HSE06 on r2SCAN geometries gives an H atom (of a hydroxyl; nearest O at 0.983 and 1.98 Å; its O has In at 2.19 Å (which has 6 O), In at 2.19 Å (6 O), In at 2.42 Å (3 O)) at interstitial H (charge -1; as a hydroxyl; nearest metals In at 2.6 Å, In at 2.7 Å, Ga at 2.8 Å, In at 2.8 Å and In at 3.0 Å) in melt-quenched amorphous InGaZnO4 (quench rate 270 K/ps) (remark: such values missed their lab check, which had only other elements; a learned potential made the glass; metals trap two of the electrons, and in HSE06 such forms are almost never as stable as charge +1; includes a lasting rearrangement of the glass) a C_Q(²H) of 0.245 MHz and a ηQ of 0.04.